Calculated properties

Q: What does WC give for Al₅GePt₄ [No. 65]?
A: The computed E_gap is 0.00 eV.

Task: estimate the MGGAC result for MgO₃Pd [No. 194].
Answer: electron effective mass m* 1.58 mₑ

Q: What does DFT-PBEsol give for YZnGa [Imm2] (-3% uniaxial strain along [001])?
A: The density of states within about 0.2 eV of the Fermi energy is 0.624 states/eV per atom, the total energy per atom referenced to zero strain is 7.046 meV/atom and the uniaxial stress σ (positive in tension) is -3.650 GPa.

Task: estimate the SevenNet-l3i5 (machine-learned potential) result for LaSi₂SrZn₂ [No. 51].
Answer: isotropic shear modulus μ (Hill approximation) 27.17 GPa, Young's modulus (Voigt–Reuss–Hill average) 70.67 GPa, ν_VRH 0.301, aggregate compressional wave velocity VP 4.394 km s⁻¹, transverse elastic wave velocity in the polycrystal 2.346 km s⁻¹ and θD from elastic constants 273.6 K